According to PBE, Mg3Zn2O5 (R-3m) has an a-axis lattice constant of 3.030 Å, a c of 37.10 Å, a crystallographic density D_x of 4.791 g/cm^3, a nearest-neighbor distance averaged over all atoms of 2.134 Å, a shortest Mg–neighbor distance in the first coordination shell of 2.116 Å and a largest Mg–ligand distance in the first coordination shell of 2.135 Å.
According to LDA, Hf2ZrTiS8 (P-42m) (at 5 GPa) has an a-axis lattice constant of 6.002 Å, a c of 6.051 Å, a crystallographic density D_x of 5.732 g/cm^3, a nearest-neighbor distance averaged over all atoms of 2.408 Å, a shortest Zr–neighbor distance in the first coordination shell of 2.529 Å and a largest Zr–ligand distance in the first coordination shell of 2.705 Å.
According to PBEsol, tetragonal Mg2LaKO4 (P4/mmm) has an a-axis lattice constant of 4.035 Å, a c of 7.121 Å, a crystallographic density D_x of 4.162 g/cm^3, a nearest-neighbor distance averaged over all atoms of 2.193 Å, a shortest Mg–neighbor distance in the first coordination shell of 2.025 Å and a largest Mg–ligand distance in the first coordination shell of 2.025 Å.
At the PBE+U level, orthorhombic TiNiNaO4 (Imma) shows an a-axis lattice constant of 5.952 Å, a b of 6.053 Å and a c of 9.129 Å.
At the r2SCAN level, hexagonal WZrN2 (P-6) shows an a-axis lattice constant of 5.273 Å, a c of 5.863 Å, a crystallographic density D_x of 10.69 g/cm^3, a nearest-neighbor distance averaged over all atoms of 2.101 Å, a shortest Zr–neighbor distance in the first coordination shell of 2.130 Å and a largest Zr–ligand distance in the first coordination shell of 2.256 Å.
At the PBE level, orthorhombic Pb2SbNbO6 (Amm2) shows an a-axis lattice constant of 8.003 Å, a b of 6.229 Å, a c of 7.726 Å, a crystallographic density D_x of 6.252 g/cm^3, a nearest-neighbor distance averaged over all atoms of 2.004 Å and a shortest O–neighbor distance in the first coordination shell of 1.829 Å.
At the PBEsol level, cubic NbN (at 9 GPa) shows an a-axis lattice constant of 4.345 Å, a crystallographic density D_x of 8.660 g/cm^3, a nearest-neighbor distance averaged over all atoms of 2.172 Å and an average of the 6 shortest interatomic distances from the Nb site of 2.172 Å. In the lab, NbN (NaCl type, Fm-3m) at ambient pressure shows a density of 8.4 g/cm³. In the lab, NbN (rock salt, Fm-3m) at ambient pressure shows a = 4.42 Å.
At the PBEsol level, Cu shows an a-axis lattice constant of 3.558 Å, a crystallographic density D_x of 9.371 g/cm^3 and a nearest-neighbor distance averaged over all atoms of 2.516 Å. In the lab, it shows a = 3.607 Å (fcc) and a density of 8.93 g/cm³ (fcc).
At the PBE level, rhombohedral RuK2Cl3Br3 (R3m) (+3% biaxial strain in the (0001) plane) shows an a-axis lattice constant of 7.487 Å, a c of 17.28 Å, a crystallographic density D_x of 3.120 g/cm^3, a nearest-neighbor distance averaged over all atoms of 2.664 Å, a shortest K–neighbor distance in the first coordination shell of 3.483 Å and a largest K–ligand distance in the first coordination shell of 3.751 Å.
According to PBE, SrPbHf2O6 (Pmm2) has an a-axis lattice constant of 4.141 Å, a b of 8.300 Å, a c of 4.185 Å, a crystallographic density D_x of 8.634 g/cm^3, a nearest-neighbor distance averaged over all atoms of 2.168 Å and a shortest Sr–neighbor distance in the first coordination shell of 2.744 Å.
According to PBEsol, orthorhombic AgRu (Cmmm) (at 3 GPa) has an a-axis lattice constant of 2.746 Å, a b of 4.540 Å, a c of 4.778 Å, a crystallographic density D_x of 11.65 g/cm^3, a nearest-neighbor distance averaged over all atoms of 2.653 Å and a shortest Ru–neighbor distance in the first coordination shell of 2.653 Å.
According to PBEsol, monoclinic Ge2HfN4 (Pm) has an a-axis lattice constant of 8.106 Å, a b of 3.198 Å, a c of 8.305 Å, a crystallographic density D_x of 6.521 g/cm^3, a nearest-neighbor distance averaged over all atoms of 1.877 Å and an interaxial angle β in the conventional cell of 116.1 °.